DFT results

Task: estimate the r²SCAN result for Mg occupying the Cu site at the (211) twin boundary in θ-CuAl2 (solute coverage 2.71 atoms/nm²) (remark: may include another fault beside the boundary; a lower, rearranged form isn't counted).
Answer: closest Mg-Cu approach 2.44 Å, closest Mg-Al approach 2.73 Å, net Bader charge of the Mg solute atom 1.55 e and normal expansion relative to the clean grain boundary 0.23 Å